First-principles data

- wurtzite aluminum nitride, Ca_Al-Hf_Al pair, in its lowest form at each charge: HSE06 (remark: not checked against measurements) (0/-) level relative to the valence band maximum 5.33 eV, pressure coefficient of ε(0/-1) − EV 12 meV/GPa, pressure coefficient of EC − ε(0/-1) 31 meV/GPa
- wurtzite GaN in P63mc, As on N's site next to Li on Ga's site, in its lowest form at each charge: DD-r2SCAN (remark: not checked against measurements) (-/2-) level relative to the valence band maximum 2.42 eV, pressure coefficient of ε(-1/-2) − EV 14 meV/GPa, pressure coefficient of EC − ε(-1/-2) 24 meV/GPa
- single added Mg atom in borophosphosilicate glass of composition B:P:Si = 3:2:14, mean over cells' lowest sites: r²SCAN (remark: not checked against measurements; the glass is a bond-switching model) (2+/0) level relative to the valence band maximum 2.69 eV
- diamond cubic Si in Fd-3m, B on Si's site next to interstitial Mn, net spin 5 μB at charge +1 and 4 μB at charge 0: r²SCAN (remark: this method missed its lab check) (+/0) level relative to the valence band maximum 0.37 eV, (+/0) level's depth below the conduction band minimum 0.41 eV
- bixbyite In2O3 in Ia-3, Ir on In's site, on the In site with 6 O neighbours at a mean 2.18 Å, net spin 3 μB at charge +3 and 2 μB at charge +2: DD-r2SCAN (remark: the host itself traps this carrier about as well) (3+/2+) level relative to the valence band maximum 0.70 eV, (3+/2+) level's depth below the conduction band minimum 2.82 eV
- wurtzite zinc oxide in P6_3mc, no. 186, Cu_Zn-Ga_Zn pair, in its lowest form at each charge: HSE06 (remark: not checked against measurements) (+/0) level relative to the valence band maximum 2.33 eV, pressure coefficient of ε(+1/0) − EV 3 meV/GPa, pressure coefficient of EC − ε(+1/0) 13 meV/GPa
- F on As's site in free-standing monolayer arsenene (buckled honeycomb): HSE06 (remark: depends on the cell's size; the same atoms are lower as another defect; such values missed their lab check) (+/0) level relative to the valence band maximum -0.17 eV, (+/0) level's depth below the conduction band minimum 2.44 eV, vacuum-referenced (+1/0) charge transition level -6.02 eV
- Ga7AlAs8 in F-43m, interstitial Si, an ordered alloy: HSE06 (remark: a charge may not be stable; a lower state may be missing; the guest may have taken a host atom's site; spin-orbit coupling matters here, and is left out; this method missed its lab check) (4+/2+) level relative to the valence band maximum 0.03 eV, (4+/2+) level's depth below the conduction band minimum 1.46 eV